Simulation summary

r²SCAN+rVV10 with HSE06 band edges predicts that an As (0001)/SiB₃ (110) Schottky contact (remark: this method failed a lab check: a barrier's change between two metals on one substrate) has an n-type Schottky barrier height of 0.92 eV and a p-type Schottky barrier height of 1.27 eV.
r²SCAN+rVV10 predicts that an Au (111) coating on NbN (110) has an interlayer distance at the interface of 2.21 Å.
r²SCAN with hybrid band edges predicts that amorphous Mg0.5Zr0.5O0.91N0.39 on GaN (remark: a learned potential made the glass) has a valence band offset (barrier for holes) of 0.082 eV.
HSE06 with spin–orbit coupling predicts that the In₀.₁₈₇₅Ga₀.₈₁₂₅As₀.₈₇₅P₀.₁₂₅/Ge interface, strained to Ge (110) (remark: this method failed a lab check: barrier for electrons) has a ΔEc (second layer relative to the first layer) of 0.074 eV.
r²SCAN+rVV10 predicts that TiSi₂ (010) (Cmcm) on top of InP (110) (remark: this method failed a lab check: work of separation) has a work of separation W_sep of 1.79 J m-2.
r²SCAN+rVV10 predicts that Ti₂AlN (0001) on top of cubic HfO₂ (111) has a shortest film–substrate distance of 2.06 Å and an interfacial dipole of 1.33 eV.
r²SCAN+rVV10 with HSE06 band edges predicts that a Hf₃Ge₂ (110)/AlGa₃N₄ (010) [wurtzite (11-20)] Schottky contact (remark: this method failed a lab check: a barrier's change between two metals on one substrate) has an n-type Schottky barrier height of 1.39 eV and a p-type Schottky barrier height of 2.34 eV.
r²SCAN+rVV10 with HSE06 band edges gives tetragonal PbTiO₃ (100) on top of Al₅C₃N (0001) a ΔEv (film relative to the substrate) of -1.41 eV and a ΔEc (film relative to the substrate) of -0.85 eV.
r²SCAN+rVV10 predicts that Ni (111) on top of BeSe (111)A (remark: this method failed a lab check: work of separation) has a work of separation W_sep of 1.47 J m-2.
r²SCAN+rVV10 with HSE06 band edges predicts that rhombohedral GeTe (11-20) on top of CaSb₂O₆ (10-11) has a ΔEv (film relative to the substrate) of 3.40 eV and a ΔEc (film relative to the substrate) of -0.70 eV.
dielectric-dependent PBE0 gives a Si channel with a Ba₀.₈Nb₀.₂O₁.₃ dielectric (remark: a learned potential made the glass; this method failed its lab check) a computed Eg of the dielectric of 4.612 eV.
r²SCAN+rVV10 gives P63mc CdSe(10-10) on Pm-3m BaZrO3(100) a work of separation W_sep of 0.64 J m-2, a shortest film–substrate distance of 2.20 Å and an interfacial dipole of 2.52 eV.
a dielectric-dependent hybrid with spin–orbit coupling predicts that the PbHfO₃/Sr₀.₅Pb₀.₅HfO₃ interface, strained to SrZrO₃ (001) (remark: this method failed a lab check: barrier for electrons) has a ΔEc (second layer relative to the first layer) of 0.751 eV.
r²SCAN+rVV10 with HSE06 band edges gives ilmenite-type CaSnO₃ (10-14) on top of BP (110) a ΔEv (film relative to the substrate) of -3.28 eV and a ΔEc (film relative to the substrate) of -0.43 eV.
r²SCAN with HSE06 band edges predicts that crystalline TiAlC₂/ZrO₂ (remark: a learned potential made the glass; doubtful) has a p-type Schottky barrier height of 4.25 eV.
HSE06 with spin–orbit coupling predicts that Si/Ge0.875Sn0.125 on Ge(001) has a ΔEc (second layer relative to the first layer) of 0.692 eV, a ΔEv (first layer relative to the second layer) of -0.777 eV and a computed band gap of the first layer of 0.469 eV.